cubic BaTiO3: calculated and measured properties

C44
- lab: 108 GPa (cubic, single crystal, paraelectric phase)
- lab: 119 GPa (cubic)
- calculated, AM05: 125 GPa
- calculated, revPBE: 115 GPa
- calculated, PBE+D3: 124 GPa
- calculated, PBE0: 139 GPa
- calculated, vdW-DF3-opt2: 126 GPa
- calculated, LDA: 132.8 GPa
- calculated, rVV10: 121 GPa
- calculated, HSE06: 138 GPa
- calculated, r2SCAN+D4: 134 GPa
- calculated, PBE: 120.4 GPa
- calculated, vdW-DF-cx: 127 GPa
- calculated, BEEF-vdW: 121 GPa
- calculated, PBEsol: 126 GPa
- calculated, r2SCAN: 132.9 GPa

Density
- lab: 6.02 g/cm³ (cubic)
- lab: 6 g/cm³ (cubic perovskite)
- lab: 6.017 g/cm³ (cubic, above 393 K)
- calculated, HSE06: 6.16 g/cm³
- calculated, r2SCAN+rVV10: 6.13 g/cm³
- calculated, r2SCAN0: 6.21 g/cm³
- calculated, r2SCAN: 6.078 g/cm³
- calculated, PBE: 5.929 g/cm³
- calculated, r2SCAN+U+rVV10: 6.12 g/cm³
- calculated, LDA: 6.274 g/cm³
- calculated, PBEsol: 6.149 g/cm³

C12
- lab: 140 GPa (cubic)
- calculated, PBEsol: 110.4 GPa
- calculated, LDA: 118.8 GPa
- calculated, vdW-DF2: 98.3 GPa
- calculated, PET-OMAD-S+D3(BJ) (machine-learned potential): 109 GPa
- calculated, PBE: 103 GPa
- calculated, optB86b-vdW: 108 GPa
- calculated, PBE0: 120 GPa
- calculated, HSE06: 118 GPa
- calculated, revTPSS: 104.1 GPa
- calculated, AM05: 108 GPa
- calculated, vdW-DF3-opt2: 108 GPa
- calculated, revPBE+D3: 101 GPa
- calculated, r2SCAN0: 126 GPa
- calculated, vdW-DF-cx: 109 GPa